Q: What does transition-state theory on r2SCAN+rVV10 (no better than guessing on published processes) give for the initial uptake of RuO4 after the inhibitor (dimethylamino)trimethylsilane (100 Pa; a layer with a one-molecule gap in each cell wherever it stays, which leaves SiOCH with none) on clean Ru(0001) vs. SiOCH modelled as methylated a-SiO<sub>2</sub> with 2.8 Si-CH<sub>3</sub>/nm² and 1.4 OH/nm² (precursor at 10 Pa) (remark: this method missed its lab check on sticking probabilities; first steps on ideal surfaces, not a film's selectivity; one patch of a glass that a learned potential made; the slab may have a lower form; this approach missed its lab check on selectivity; uptake on Ru(0001) may be too high; uptake on SiOCH may be too low)?
A: The log10 of the uptake rate on Ru(0001) over that on SiOCH (150 °C) is 13.2, the log10 of the uptake rate on Ru(0001) over that on SiOCH (250 °C) is 11.5 and the log10 of the uptake rate on Ru(0001) over that on SiOCH (350 °C) is 10.2.

Q: What does r2SCAN+rVV10 give for B3 (zinc blende) Al<sub>0.67</sub>Sc<sub>0.33</sub>N substitutionally doped with 2.08 cation% Be and 2.08 anion% O (stress-free, one quasi-random Al31Sc16BeN47O cell) (remark: not checked against measurements)?
A: The energy relative to the wurtzite phase is 104.9 meV per formula unit.

Task: estimate the transition-state theory on rev-vdW-DF2//r2SCAN+rVV10 result for the reaction O-H* + WF6 → O-WF5* + HF on disordered RuO2 layer on Ru(0001), with 3.8 OH per nm² (a model of ruthenium's native oxide) (1.57 nm² cell, gas at 10 Pa) (remark: this method missed its lab check on sticking probabilities; a lower path may exist; includes a rearrangement of the surface; its electronic state is in doubt; one patch of a glass that a learned potential made; other bonds change too; with estimated vibrations).
Answer: log10 of the net rate per site in s⁻¹, ignoring competing reactions (150 °C) -0.6, log10 of the net rate per site in s⁻¹, ignoring competing reactions (250 °C) -0.6, log10 of the net rate per site in s⁻¹, ignoring competing reactions (350 °C) -0.5 and log10 of the net rate per site in s⁻¹, ignoring competing reactions (450 °C) -0.4

Task: estimate the r2SCAN on HSE06 geometries result for the Mn<sub>Si</sub> defect in 4H-SiC (4H polytype, charge 0, spin 3/2, on the hexagonal site of Si, about C3v symmetry, nucleus: C with 4 Si at 1.87 to 1.89 Å, 4.76 Å from the atom with the most spin, mean of 3 alike) (remark: may be spin-contaminated; in a test radical the isotropic part was over 25% off the all-electron value).
Answer: isotropic ¹³C hyperfine coupling a 2.24 MHz and axial ¹³C hyperfine coupling b (A∥ = a + 2b) 0.35 MHz

Task: estimate the r²SCAN result for a 180° wall with an (100) wall plane in the polar o-phase (Pca2_1) of HfO<sub>2</sub> (with the tetragonal pattern reversed and the polar layers in register, strained across the polar axis by 0% along a and -1.5% along b) (remark: not checked against measurements).
Answer: wall energy 254 mJ/m², barrier for the whole wall to move one step (with oxygen crossing the cation plane) 33.6 mJ/m² and change in polarization across the wall (with oxygen crossing the cation plane) 137.4 μC/cm²

Task: estimate the HSE06 result for the (Mg<sub>Al</sub>–H<sub>i</sub>) defect complex in alpha-Al<sub>2</sub>O<sub>3</sub> in R-3c (charge +2, spin 1, about C1 symmetry, nucleus: O with 4 Al at 1.87 to 2.02 Å, 2.48 Å from the atom with the most spin).
Answer: principal ¹⁷O hyperfine value (smallest in size) 1.60 MHz, principal ¹⁷O hyperfine value (middle in size) 1.64 MHz, principal ¹⁷O hyperfine value (largest in size) -32.6 MHz and core-polarization part of the isotropic ¹⁷O hyperfine coupling 9.44 MHz

Q: What does r²SCAN give for N_O in amorphous In-Ga-Zn-O (In:Ga:Zn = 2:2:1) (mean over sites) (remark: a learned potential made the glass; not checked against measurements, and a related check on crystals missed; a single hole may be bound too weakly)?
A: The transition level below conduction band (+1/0) is 0.88 eV, the transition level below conduction band (0/-1) is 0.46 eV, the transition level above valence band (+1/0) is 0.50 eV and the transition level above valence band (0/-1) is 0.91 eV.

Task: estimate the ωB97M-V//ωB97X-D3(BJ) result for the electron-attachment-induced fragmentation of vapor-phase ZrF<sub>4</sub> into ZrF<sub>3</sub>⁻ and neutral F (remark: not checked against measurements).
Answer: thermochemical threshold energy at 0 K 5.70 eV

Task: estimate the LAK + Landauer transport result for the Σ5 (210)[001] symmetric tilt GB in CsCl-type NiAl with Al on Ni sites (2.73 solute atoms per nm²) (remark: the same calculation in r2SCAN missed its lab check on pure metals' clean boundaries; may not be converged).
Answer: specific resistance added to the clean boundary's 0.168 fΩ m², specific resistance 1.02 fΩ m², mean electron reflection probability 50.8 % and Landauer conductance per area 0.4990 ×10¹⁵ S/m²

Task: estimate the HSE06 result for an O vacancy near the interface of amorphous Al2O3 on amorphous InGaZnO4 (2.5 Å into the amorphous InGaZnO4 from interface 2, at a site bonded to 1 Ga + 2 In + 1 Zn) (remark: one site in one model; the glass itself may hold the carrier; a nearby site is lower; a lower state of another sort isn't counted; not converged with the cell's size; a lower structure may be missing; this method missed its lab check; includes rebonding).
Answer: mass-weighted displacement ΔQ between the charge states (+2/0) 33.8 amu^½ Å

Task: estimate the r²SCAN result for an O atom (bonded to 3 In and 1 Ga; to 2 In and 1 Ga without the defect; 2.80 Å from the defect) at an O vacancy holding two H (charge 0; as two H on metals; the missing O was bonded to 3 In and 1 Ga; nearest metals Ga at 1.9 Å, In at 2.2 Å, In at 2.3 Å, In at 2.5 Å and In at 3.4 Å) in a-In-Ga-O (cation ratio In:Ga = 2:1) (remark: not checked against measurements; a learned potential made the glass; with the core hole its sign may differ).
Answer: initial-state O 1s binding-energy shift (relative to its element's mean in the defect-free film) 0.69 eV and initial-state O 1s binding-energy shift (relative to the same atom without the defect) 0.02 eV

Task: estimate the r2SCAN-D4/SMD//B3LYP-D4 result for the aqueous reaction of H<sub>2</sub>O<sub>2</sub> with GeH<sub>2</sub>F-GeH<sub>3</sub> (a model cluster for germanium) that oxidizes the Ge–Ge bond (3 further explicit waters, etchant at 1 mol/L, multistep oxidation) (remark: this method missed its lab check; the change with temperature is unreliable; ωB97M-V's barriers for Ge and SiGe are far above those from measured etch rates).
Answer: log10 of the Eyring rate per bond in s⁻¹ (80 °C, 1 mol/L of etchant) -0.7